Computed values

Q: What does r²SCAN+rVV10 give for trigonal TiMo₃Se₂Te₆ [P3m1, #156]?
A: The density of states N(E) averaged over approximately EF ± 0.4 eV is 0.238 states/eV per atom.

Q: What does HSEsol give for tetragonal NiPdAu₂Sb₈ [I4/mmm, #139]?
A: The density of states N(E) averaged over approximately EF ± 0.4 eV is 0.360 states/eV per atom.